- BiSbSe2I2 in P21/m: GW (G₀W₀@PBE) calculated Eg^dir 1.962 eV